DFT results

r²SCAN predicts that a substitutional Al impurity at the Si site (Al(Si)) in SiTe (R-3m, No. 166) (on 1 of 14 sublattice sites) has a N(E) within ~0.4 eV of EF of 0.103 states/eV per atom.